Simulation summary

* GeSb2Zn (P-4m2): rev-vdW-DF2 (remark: doubtful) Fermi velocity averaged over the Fermi surface 5.130 10⁵ m/s
* InGaTe2 (Pm), sheet, 1 layer: HSE06 computed band gap 2.19 eV
* lanthanum cobalt silicide (LaCoSi) (P4/nmm), (100) surface plane, t_film = 10.0 Å: r2SCAN γ_surf 1.27 J/m^2
* vanadium sulfide (V5S4) (I4/m), (110) surface plane, t_film = 18.8 Å: PBEsol γ_surf 1.08 J/m^2
* gallium aluminum arsenide (GaAl4As5) (I-4), (100) surface plane, t_film = 13.5 Å: HSE06 VBM depth below vacuum 5.30 eV
* HfS2Se2Ti (Pm), sheet, 2-layer slab: WC (remark: doubtful) DOS near E_F (about ±0.2 eV) 0.103 states/eV per atom
* yttrium aluminum oxide (YAlO3) (R3), neutral point defect Li(i), 40 atoms/cell: PBE total magnetization of the cell 1 μB, highest spin moment of any atom 0.261 μB
* Y3Sc2AlN6 (P3m1), neutral N vacancy (site 5 of 6), 36-atom cell, from the pure elements: PBE E_f 3.17 eV